When CuSeS (Pmn2_1, No. 31) is calculated with r2SCAN meta-GGA, the average volume per atom is 17.9 Å³ per atom.